SrHgS2O8 [R-3] / PBEsol+D3(BJ) / effective mass of electrons 0.86 m₀
zinc metasilicate [R3c, #161] / DFT-PBEsol / effective mass of electrons 0.32 m₀
C4Cl6 [C2/m] / r²SCAN+rVV10 / effective mass of electrons 1.71 m₀
Mg₃SnSi₂O₈ [C2/m, #12] / DFT-PBEsol / effective mass of electrons 2.35 m₀
CsInMo₂O₈ [P-3m1, #164], +1.2% uniaxial deformation along [11-20] / DFT-PBEsol (remark: doubtful) / effective mass of electrons 2.73 m₀
SrRuTeO₆ [P312, #149] / SCAN (remark: doubtful) / effective mass of electrons 3.18 m₀
C5FeO5 [C2/c] / HSE06+D3 / effective mass of electrons 4.10 m₀
CsNa₂VO₄ [I-42m, #121] / optB88-vdW / effective mass of electrons 1.84 m₀